1. monoclinic Pd2Y6C in No. 12: DFT-HSE06 (remark: the magnetic order is undecided) net magnetic moment μ 0.14 μB/atom
2. tetragonal Zn2HgMgS4 in No. 121, sodium in an interstitial position: the study of a defect (r2SCAN, against HSE06's band edges, with one trapped carrier's self-interaction removed) defect formation enthalpy at mid-gap EF under the growth conditions most favourable to the defect 1.32 eV, energy to form the interstitial from its elemental reservoir at a mid-gap Fermi level -0.52 eV
3. cubic PrNaTe2 in No. 227: r2SCAN+rVV10 (remark: 4f moments left out) net magnetic moment μ 0.00 μB/atom
4. tetragonal Ti3HfBa4O12 in No. 107: DFT-HSE06 V/N 13.2 Å³/atom